Computed values

BaAg2GaGe, (100) film, about 9 Å thick (on the ordered crystal's own axes) / AM05 / work function φ: 3.18 eV
As4Ga7NP2 in #1 / HSE / calculated largest Eg near the Fermi energy: 0.921 eV / calculated energy separation between the highest filled and lowest empty states: 0.921 eV
Ge3Si5C6 in Cm, neutral Si vacancy (site 4 of 5), 42-atom cell, from the pure elements / r²SCAN / defect formation enthalpy ΔHf: 0.39 eV
Al2AsInN2 in #8, point defect S_N (site 1 of 4), 1 out of 12 / HSE03 / density of electronic states g(E) within roughly 0.4 eV on either side of the Fermi level: 0.071 states/eV per atom